First-principles data

Crystal, Symmetry, Case, Method, Remark, Result
cubic CsCdCl3, Pm-3m, -, DFT-r2SCAN, -, bulk modulus 36 GPa
GaAlB2N4, Cm, "+2.4% biaxial strain in the (001) plane, other dimensions held", HSE06@PBE, -, calculated smallest valence-to-conduction band gap at the same k-point 5.229 eV
Se, Pm-3m, -, revPBE, doubtful: it includes the strain energy of another functional's geometry, energy difference ΔE with respect to the C2/m phase 7.10 meV per atom
Sr2AlNbO6, I4/m, -, DFT-PBEsol, doubtful, harmonic mean of the directional hole effective masses 1.204 m_e